We ran r²SCAN+rVV10 on the reaction [C6H5N]H* + MoCl5 → [C6H5N]MoCl4* + HCl at a full inhibitor layer of aniline (bound by aniline → C6H6N* + H*; 1.4 per nm²), less one molecule per cell, on dried a-SiO₂ substrate with strained Si exposed at the surface and free OH at 1.4 groups/nm² (supercell area of 1.45 nm²) (remark: not checked against measurements; one patch of a glass that a learned potential made; the slab has a lower form) and found that its ETS relative to the separated reactants is 0.92 eV, its activation barrier from the adsorbed state is 1.94 eV, its reaction energy before product desorption, relative to the separated reactants is -0.35 eV and its reaction energy from the separated reactants to the separated products is -0.08 eV.